| formula | symmetry | functional | maximum dynamically screened moment of a d shell in the paramagnetic state [μB] | maximum instantaneous local moment of a d shell [μB] | m*/m$_{band}$ |
|---|---|---|---|---|---|
| Ti$_{2}$CrMn$_{2}$Fe | C2/m | PBEsol+DMFT | 0.822 | 2.225 | 1.752 |
| V$_{2}$GeO | R3m | PBEsol+DMFT | 0.448 | 1.848 | 1.419 |